amorphous indium gallium zinc oxide with an atomic ratio of In:Ga:Zn = 1:2:1, Ga atom (bonded to 4 O at 1.82 to 1.89 Å), non-defective cell, melt-quench realization 3 by r2SCAN with semicore states (remark: such values missed their lab check; a learned potential made the glass) -> quadrupole coupling C_Q of ⁷¹Ga 39.7 MHz
amorphous Ga2O3, Ga atom (bonded to 4 O; 3.76 Å from the defect) at an O vacancy holding one H (charge +1; as H on metal; the missing O was bonded to 4 Ga; nearest metals Ga at 1.8 Å, Ga at 2.1 Å, Ga at 2.2 Å, Ga at 2.3 Å and Ga at 3.4 Å) by LAK on r2SCAN geometries (remark: such values missed their lab check; a learned potential made the glass) -> quadrupole coupling C_Q of ⁷¹Ga 23.5 MHz